crystal & space group & method & result \\
\hline
gallium borate & Pnma & r²SCAN & electron effective mass along [010] 0.44 m_e; effective electron mass in the c direction 0.50 m_e; conduction-band effective mass along a 0.69 m_e \\
monoclinic perovskite bismuth manganite & C2/c & r²SCAN+U & electron effective mass at 5° from [101] 0.63 m_e; electron effective mass along [010] 1.2 m_e; electron effective mass at 7° from [10−1] 6.2 m_e \\
C16H10O4 & P21/c & r²SCAN+rVV10 & effective electron mass at 5° to the a* axis 12 m_e; electron effective mass along [010] 16 m_e; electron effective mass at 5° from the c axis 34 m_e \\
SrSi(AsO4)2 & C2/m & r²SCAN & electron effective mass along [010] 0.41 m_e; electron effective mass at 12° from [101] 0.51 m_e; electron effective mass at 17° from [10−1] 0.55 m_e \\
CaMg4V3O12 & Cc & r²SCAN+U & electron effective mass at 7° from the c axis 35 m_e \\
(ClO2)SbF6 & P2/c & r²SCAN+rVV10 & effective electron mass at 10° to the a direction 1.4 m_e; me* at 10° from the ab-plane normal 8.3 m_e \\
La2OSe2 & P21/c & r²SCAN & electron effective mass along [010] 1.6 m_e; effective electron mass in the c direction 1.9 m_e; electron effective mass m* parallel to the reciprocal axis a* 31 m_e \\
C14H16O3 & P21/m & r²SCAN+rVV10 & electron effective mass along [010] 7.3 m_e; effective electron mass at 26° to the a direction 14 m_e; electron effective mass at 7° from [101] 22 m_e \\
NiGa2VO6 & C2/c & r²SCAN+U & effective electron mass in the c direction 2.3 m_e; electron effective mass m* parallel to the reciprocal axis a* 49 m_e \\
C12H10Br2N2Zn & P-1 & r²SCAN+rVV10 & electron effective mass at 31° from [1−10] 2.2 m_e; electron effective mass at 18° from [11−1] 2.9 m_e; electron effective mass at 15° from [111] 9.6 m_e \\
LiTbO2 & Pnma & r²SCAN & electron effective mass along [010] 0.57 m_e; effective electron mass in the c direction 1.3 m_e; conduction-band effective mass along a 3.6 m_e \\
SrInSe2 & P1 & r²SCAN+rVV10 & effective electron mass at 18° to the a direction 0.18 m_e; me* at 17° from the ab-plane normal 0.34 m_e; electron effective mass me* (5° off the b-axis) 0.68 m_e \\
GaMoF6 & R-3 & r²SCAN+U & effective mass of electrons in the (001) plane 1.8 m_e; effective electron mass in the c direction 1.1 m_e \\
BaAgP3O9 & P212121 & r²SCAN & conduction-band effective mass along a 0.53 m_e; effective electron mass in the c direction 0.57 m_e; electron effective mass along [010] 0.57 m_e \\
CoTiF6 & C2/m & r²SCAN+U & electron effective mass along [010] 6.6 m_e; me* at 10° from the ab-plane normal 24 m_e \\
K2SnCl4·H2O & Pnma & r²SCAN & electron effective mass along [010] 0.60 m_e; conduction-band effective mass along a 2.5 m_e; effective electron mass in the c direction 3.3 m_e \\
CaSi7N10 & Pc & r²SCAN & electron effective mass along [010] 0.52 m_e; effective electron mass at 7° to the a direction 0.58 m_e; me* at 7° from the ab-plane normal 0.67 m_e \\
C18H16BrNO4 & P21 & r²SCAN+rVV10 & electron effective mass along [010] 4.7 m_e; effective electron mass at 13° to the a* axis 30 m_e \\
ZnPtTeO6 & P-31c & r²SCAN & effective mass of electrons in the (001) plane 0.42 m_e; effective electron mass in the c direction 0.39 m_e \\
K2Sc2PaSe6 & C2/m & r²SCAN+rVV10 & effective electron mass at 9° to the a direction 1.0 m_e; electron effective mass along [010] 1.5 m_e; me* at 9° from the ab-plane normal 1.9 m_e \\
manganese tetraphosphide & Cc & r²SCAN & me* at 34° from the ab-plane normal 1.8 m_e; effective electron mass at 34° to the a direction 3.0 m_e; electron effective mass along [010] 5.0 m_e \\
Cs3AsO3S & P21/m & r²SCAN+rVV10 & electron effective mass at 2° from [10−1] 0.34 m_e; electron effective mass along [010] 0.55 m_e; electron effective mass at 17° from [101] 0.57 m_e \\
C13H10ClNO2 & P-1 & r²SCAN+rVV10 & me* at 19° from the ab-plane normal 3.1 m_e; effective electron mass at 15° to the a direction 6.7 m_e; electron effective mass me* (12° off the b-axis) 17 m_e \\
CsHgAsSe3 & P21/c & r²SCAN+rVV10 & me* at 9° from the ab-plane normal 0.39 m_e; effective electron mass at 9° to the a direction 0.95 m_e; electron effective mass along [010] 15 m_e \\
BaBeO2 & P3121 & r²SCAN & effective mass of electrons in the (001) plane 2.0 m_e; effective electron mass in the c direction 4.5 m_e \\
C16H11NOS2 & P-1 & r²SCAN+rVV10 & conduction-band effective mass along a 4.5 m_e \\
C18H16N2PtS2 & Cc & r²SCAN+rVV10 & electron effective mass at 5° from [10−1] 9.6 m_e; electron effective mass at 8° from [101] 26 m_e \\
K5NpO5 & C2 & r²SCAN & electron effective mass along [010] 0.64 m_e; electron effective mass at 4° from the c axis 1.5 m_e; effective electron mass at 4° to the a* axis 1.9 m_e \\
nickel chromate & Cmcm & r²SCAN+U & electron effective mass along [010] 2.4 m_e; effective electron mass in the c direction 2.8 m_e; conduction-band effective mass along a 6.1 m_e \\
perovskite NdRhO3 & Pnma & r²SCAN & conduction-band effective mass along a 1.6 m_e; effective electron mass in the c direction 1.6 m_e \\
Hg2GeF8 & C2/m & r²SCAN & electron effective mass at 4° from [10−1] 0.39 m_e; me* at 26° from the ab-plane normal 0.40 m_e; electron effective mass along [010] 0.52 m_e \\
Tm2SiI2 & R-3m & r²SCAN+rVV10 & effective mass of electrons in the (001) plane 0.21 m_e; effective electron mass in the c direction 6.8 m_e \\